Computed values

- monoclinic La₅Zn₂Ga₅ in C2/m, No. 12: r2SCAN La 5d electron count per atom (filled states) 2.2, DOS-weighted average of E − EF over occupied La 5d states -1.68 eV, La 4f electron count per atom (filled states) 0.1, DOS-weighted average of E − EF over occupied La 4f states -1.06 eV, Zn 3d electron count per atom (filled states) 9.9, DOS-weighted average of E − EF over occupied Zn 3d states -7.36 eV
- Tl-2212 (Tl-2212): r2SCAN+U Tl 6s electron count per atom (filled states) 1.0, mean energy of the filled thallium 6s states measured from the valence band edge -6.88 eV, Tl 6p electron count per atom (filled states) 0.7, mean energy of the filled thallium 6p states measured from the valence band edge -4.44 eV, Ba 5p electron count per atom (filled states) 5.9, mean energy of the filled barium 5p states measured from the valence band edge -11.62 eV
- rhombohedral K₄Np₃VTe₈ in R3̄m, No. 166: r2SCAN+rVV10 K 3p electron count per atom (filled states) 6.0, DOS-weighted average of E − EF over occupied K 3p states -14.21 eV, Np 6d electron count per atom (filled states) 2.1, Np 5f electron count per atom (filled states) 4.1, DOS-weighted average of E − EF over occupied Np 5f states -0.87 eV, V 3d electron count per atom (filled states) 3.7
- ZrTaNi6 in P-6m2: r2SCAN Zr 4d electron count per atom (filled states) 3.3, DOS-weighted average of E − EF over occupied Zr 4d states -3.36 eV, Ta 5d electron count per atom (filled states) 4.1, DOS-weighted average of E − EF over occupied Ta 5d states -3.45 eV, Ni 3d electron count per atom (filled states) 8.8, DOS-weighted average of E − EF over occupied Ni 3d states -2.37 eV